| Crystal | Symmetry | Functional | Result |
|---|---|---|---|
| manganese iridium oxide Mn₂IrO₄ | Cmmm | r2SCAN meta-GGA | atomic volume 11.3 Å³ per atom |
| hafnium palladium hydride Hf₂PdH₂ | I4/mmm | r²SCAN+D3(BJ)+SOC | electronic DOS in a window of about ±0.4 eV centered on the Fermi energy 0.578 states/eV per atom |